DFT results

Crystal & Case & Method & Remark & Result \\
\hline
α-cristobalite SiO2(101) with 4.9 OCH3 per nm² & reaction OMe* + MoCl5 → Cl* + MoCl4(OMe), 1.63 nm² cell & optB88-vdW//r²SCAN+rVV10 & r2SCAN+rVV10 missed its lab check on barriers; an approximate top, which may be no true saddle & activation energy E$_{a}$ referenced to the adsorbed state 1.24 eV; saddle-point energy relative to the isolated reactants 0.35 eV \\
amorphous Si$_{3}$N$_{4}$ with 4.3×10¹⁴ cm⁻² NH$_{2}$ and 4.3×10¹⁴ cm⁻² NH & reaction N-H* + Cu(dmap)2 → N-Cu(dmap)* + Hdmap (Cu(dmap)2 = bis(1-dimethylamino-2-propoxo)copper), 2.33 nm² supercell & ωB97M-V//r²SCAN+rVV10 & r2SCAN+rVV10 missed its lab check on barriers; its edge-sharing tetrahedra may be unusually reactive; one patch of a glass that a learned potential made; the slab has a lower form & activation energy E$_{a}$ referenced to the adsorbed state 0.73 eV; saddle-point energy relative to the isolated reactants -0.71 eV \\
aminated (001) surface of monoclinic HfO$_{2}$ with bridging NH$_{2}$ and OH densities of 3.8 and 3.8 nm⁻², respectively & reaction N-H* + Ru(tmm)(CO)3 → N-Ru(CO)3(tmm·H)* (Ru(tmm)(CO)3 = tricarbonyl(trimethylenemethane)ruthenium), 1.06 nm² supercell & r²SCAN+rVV10 & this method missed its lab check on barriers; a lower, reacted state exists; the slab has a lower form & activation energy E$_{a}$ referenced to the adsorbed state 1.59 eV \\
amorphous Ta$_{2}$O$_{5}$ surface with an OH density of 4.7 nm⁻² & reaction C2H5O* + H2 → EtOH + H* at a full inhibitor layer of ethanol (bound by EtOH + OH* → C2H5O* + H2O; 4.7 per nm²), 1.27 nm² supercell & optB88-vdW//r²SCAN+rVV10 & r2SCAN+rVV10 missed its lab check on layers' densities and losses; a higher saddle may lie on the way; an unconfirmed saddle; one patch of a glass that a learned potential made; the slab has a lower form & activation energy E$_{a}$ referenced to the adsorbed state 1.30 eV; saddle-point energy relative to the isolated reactants 1.19 eV \\
bare Cu(111) & reaction Mn(EtCp)2 → C14H17Mn* + H* (by C-H scission; Mn(EtCp)2 = bis(ethylcyclopentadienyl)manganese), 0.88 nm² cell & optB88-vdW//r²SCAN+rVV10 & r2SCAN+rVV10 missed its lab check on barriers; crowded by its periodic images; includes a change of spin, on which the methods differ by about 1 eV & activation energy E$_{a}$ referenced to the adsorbed state 0.86 eV \\
bare ruthenium(0001) & reaction C7H15F3NSi* → CH2* + C6H13F3NSi* at a full inhibitor layer of (dimethylamino)dimethyl(3,3,3-trifluoropropyl)silane (bound by SiMe2(C2H4CF3)(NMe2) → SiC7H15NF3* + ½ H2; 1.9 per nm²), 1.57 nm² supercell & rev-vdW-DF2//r²SCAN+rVV10 & r2SCAN+rVV10 missed its lab check on layers' densities and losses & activation barrier 0.18 eV \\
clean TiN(100) & reaction [C12H28NSi]* + Ru(EtCp)2 → EtCp* + [C12H28NSi]Ru(EtCp)* (Ru(EtCp)2 = bis(ethylcyclopentadienyl)ruthenium) at a full inhibitor layer of (dimethylamino)dimethyl(octyl)silane (bound by SiMe2(nOct)(NMe2) → SiC12H28N* + ½ H2; 1.1 per nm²), 1.78 nm² supercell & optB88-vdW//r²SCAN+rVV10 & not checked against measurements; from a constrained structure, not a true saddle; its electronic state is in doubt & activation energy E$_{a}$ referenced to the adsorbed state 5.31 eV \\
Si(100)-2×1 fully covered by H–Si–Si–NH$_{2}$ dimers with the same orientation along the row & reaction Si-H* + MoOCl4 → Si-MoOCl3* + HCl, 1.18 nm² supercell & rev-vdW-DF2//r²SCAN+rVV10 & r2SCAN+rVV10 missed its lab check on barriers; an electron probably moves on adsorption & activation energy E$_{a}$ referenced to the adsorbed state 1.03 eV \\
amorphous Al2O3 with 7.2 OH per nm², carrying the product of O-H* + CoCp(CO)2 → O-Co(CO)2* + CpH & reaction Co(CO)2* + H2 → CoH(CO)2* + H* (with that H on an atom that held the fragment), 1.11 nm² cell & rev-vdW-DF2//r²SCAN+rVV10 & not checked against measurements; one patch of a glass that a learned potential made; the slab has a lower form & activation energy E$_{a}$ referenced to the adsorbed state 0.87 eV; saddle-point energy relative to the isolated reactants 0.79 eV; ΔE$_{r}$ for forming the adsorbed products from the non-interacting reactants 0.32 eV \\
(2×1)-O/Mo(110) with 1/2 ML of O at 3-fold sites & reaction Hf(NEtMe)4 → C12H31HfN4* + H* (by C-H scission, on the surface's metal atoms; Hf(NEtMe)4 = tetrakis(ethylmethylamido)hafnium), 1.12 nm² supercell & r²SCAN+rVV10 & this method missed its lab check on barriers; crowded by its periodic images; other bonds change too & activation energy E$_{a}$ referenced to the adsorbed state 0.47 eV; saddle-point energy relative to the isolated reactants -2.46 eV \\
bare cubic TaN(100), distorted & reaction Ru(dmbd)(CO)3 → C9H9O3Ru* + H* (by C-H scission, on the surface's metal atoms; Ru(dmbd)(CO)3 = tricarbonyl(2,3-dimethylbutadiene)ruthenium), 1.54 nm² cell & optB88-vdW//r²SCAN+rVV10 & r2SCAN+rVV10 missed its lab check on barriers; a structure isn't fully relaxed; includes a rearrangement of the surface; its electronic state is in doubt; other bonds change too; the adsorbed molecule has a nearly broken bond; the ideal slab's distortion is peculiar to this cell & activation energy E$_{a}$ referenced to the adsorbed state 1.12 eV \\